According to DFT (PBEsol), CaAuSi (space group Pmma) has an energy of formation of -0.61 eV per atom.

According to DFT (r2SCAN), K2CaSnO4 (space group P2/m) has a mean electron mass of 0.36 electron masses.